DFT results

r²SCAN predicts that an In atom (bonded to 5 O; 2.72 Å from the defect) at interstitial H (charge -1; as a hydroxyl; nearest metals Zn at 2.3 Å, In at 2.6 Å, In at 2.7 Å, In at 2.8 Å and Ga at 2.9 Å) in amorphous InGaZnO4 of low density (4.75 g/cm³) (remark: such values missed their lab check, which had only other elements; a learned potential made the glass; metals trap two of the electrons, and in HSE06 such forms are almost never as stable as charge +1; includes a lasting rearrangement of the glass) has a quadrupole coupling C_Q of ¹¹⁵In of -181 MHz and a field-gradient asymmetry η of 0.46.